DFT results

Crystal; Space group; Functional; Remark; Result
GaIn3P3As; Ima2; GGA-PBEsol; doubtful: it includes the strain energy of another functional's geometry; energy relative to the Pm order -5.313 meV/atom
indium silver oxide InAg3O2; R-3m; GGA-PBE; -; "density 6.491 g/cm³; mean distance to the nearest neighbour 2.139 Å; lattice constant a 6.492 Å; lattice constant c 9.892 Å; mean distance from the In site to its 2 nearest neighbours 2.363 Å"